Simulation summary

Sc6GeAs2Te3 (space group #2), V_{Te}^{0} defect (site 1 of 2), supercell size: 36 atoms, reference: pure elements / PET-OMat-S (machine-learned potential) / E_f: 3.38 eV
tavorite LiFeSO4F (space group P-1), V substituting for S, 1 in 4 / r2SCAN / unit-cell edge length a: 5.210 angstrom / cell parameter along the b axis: 5.453 angstrom / lattice parameter c: 7.327 angstrom / average of the 4 shortest interatomic distances from the doping site: 1.711 angstrom / volume change per atom: 1.465 %
Ti3CuGa3 (space group #12), (1 0 0) surface, thickness t = 9.8 Å / HSE06 / computed electronic band gap: 0.00 eV
Zr2MoSi2 (space group #127), V_{Zr}^{0} defect, cell size N_atoms = 30 / r2SCAN / D(E) averaged from about 0.4 eV below to about 0.4 eV above E_F: 0.455 states/eV per atom